Computed values

K6O2BrI (space group P4/mmm) by SevenNet-0 (machine-learned potential) -> shear modulus (Hill average) 12.93 GPa, Young's modulus (Hill average) 31.84 GPa, elastic constant C11 40.27 GPa, elastic constant C12 9.67 GPa, elastic constant C13 9.41 GPa, elastic constant C33 40.46 GPa
MgZnO2 (space group R-3m), -0.5% uniaxial strain along [11-20] by PBEsol -> energy relative to the unstrained cell 0.216 meV/atom, uniaxial stress, positive in tension -1.259 GPa
SnSi2O6 (space group C2/c), +1% biaxial strain in the (100) plane by HSE06@PBE -> computed smallest direct gap 5.168 eV
SnSiF₈, 2D sheet by HSEsol -> computed smallest direct gap 6.582 eV
Li₂BiNbO₆ (space group Amm2), uniaxially strained by +3% along [010] by revPBE (remark: doubtful) -> mean electron mass 0.68 m_e
Zr₂CN (space group Pmmm) by PBEsol -> density of states within about 0.4 eV of the Fermi level 0.258 states/eV per atom, energy relative to the C2/m order -1.455 meV/atom
TaNbN₂ (space group Imm2), under biaxial strain of +3% in the (001) plane by GW (G0W0@PBE) -> computed band gap 0.72 eV
HfGeO₄ (space group P2₁/m) by PBE (remark: without LO-TO splitting) -> top optical phonon 853 cm-1
Pb₂FeTaO₆ (space group Fm3̄m), opposite spins on successive (111) layers by r2SCAN -> computed band gap 2.02 eV
Hf₂ZrVO₈ (space group Cmmm), under biaxial strain of -2.4% in the (001) plane by r2SCAN -> computed band gap 0.55 eV
HfZr₃O₈ (space group Pmm2) by HSE06+D3(BJ) -> computed band gap 5.78 eV
AgReO₄ (space group I4₁/a) by PBE -> shear modulus (Hill average) 4.67 GPa, Young's modulus (Hill average) 13.31 GPa, elastic constant C11 42.15 GPa, elastic constant C12 12.71 GPa, elastic constant C13 31.88 GPa, elastic constant C33 50.75 GPa